{"formula": "rhombohedral RuIr", "sg": "R-3m", "case": "(11-20) surface plane, 4.0 Å thick", "xc": "SevenNet-l3i5 (machine-learned potential)", "surface energy σ [J m⁻²]": 3.00}
{"formula": "TiSi", "sg": "Cmmm", "case": "(010) surface, 6.2 Å film", "xc": "GGA-PBEsol", "surface energy σ [J m⁻²]": 1.34}
{"formula": "hexagonal ZrWN2", "sg": "P-6m2", "case": "(11-20) surface plane, 3.6 Å thick", "xc": "PET-OMAD-S (machine-learned potential)", "surface energy σ [J m⁻²]": 1.37}
{"formula": "CuGaAsBr", "sg": "R3m", "case": "(11-20) surface, 4.1 Å film", "xc": "PBE+D4", "remark": "doubtful: it includes the strain energy of another functional's geometry", "surface energy σ [J m⁻²]": 0.47}
{"formula": "cubic YB6", "sg": "Pm-3m", "case": "(111) surface plane, 7.0 Å thick", "xc": "r2SCAN meta-GGA", "surface energy σ [J m⁻²]": 1.43}
{"formula": "Ta2WSi6", "sg": "C222", "case": "(001) surface, 19.6 Å film", "xc": "SevenNet-0 (machine-learned potential)", "surface energy σ [J m⁻²]": 1.57}
{"formula": "monoclinic SiGeO4", "sg": "P21", "case": "(100) surface plane, 4.4 Å thick", "xc": "PET-OMAD-S (machine-learned potential)", "surface energy σ [J m⁻²]": 0.47}
{"formula": "orthorhombic TiTaAl4", "sg": "Amm2", "case": "(010) surface plane, 3.9 Å thick", "xc": "PET-OMAD-S (machine-learned potential)", "surface energy σ [J m⁻²]": 1.94}